- native molybdenum oxide, modeled as amorphous MoO₃ with 4.1 OH groups per nm², compared with amorphous SiO₂ with 4.1 OH groups per nm², initial uptake of bis(cyclopentadienyl)dimethylhafnium with no inhibitor, precursor gas at 10 Pa: transition-state theory on r²SCAN+rVV10 (no better than guessing on published processes) (remark: this method missed its lab check on sticking probabilities; first steps on ideal surfaces, not a film's selectivity; one patch of a glass that a learned potential made; the slab has a lower form; this approach missed its lab check on selectivity; uptake on oxidised Mo may be too high) decades of uptake selectivity, oxidised Mo over SiO₂, at 150 °C 0.0, decades of uptake selectivity, oxidised Mo over SiO₂, at 250 °C 0.0, decades of uptake selectivity, oxidised Mo over SiO₂, at 350 °C 0.3